Simulation summary

ordered In0.2Ga0.8N (space group Imm2)
functional: hybrid DFT (HSE06)
computed band gap: 2.2 eV
measured: In0.2Ga0.8N (alloy, P63mc): band gap = 2.4 eV (film, 298 K, n-type, corrected for Fermi energy using interpolated electron mass, resonant Raman scattering)

Al5N3P2 (space group R-3m)
functional: AM05
computed band gap: 0.0 eV